{"compound": "N on O's site in amorphous In-Ga-Zn oxide (In:Ga:Zn = 4:2:3)", "system": "at an O site originally bonded to In at 2.07 Å, In at 2.10 Å, In at 2.17 Å, Fermi level at the conduction band minimum, against ½N2 and ½O2", "method": "HSE06 hybrid DFT", "remark": "a learned potential made the glass; not checked against measurements, and a related check on crystals missed; a single hole may be bound too weakly; one site in one model", "formation energy (charge 0) [eV]": 4.68}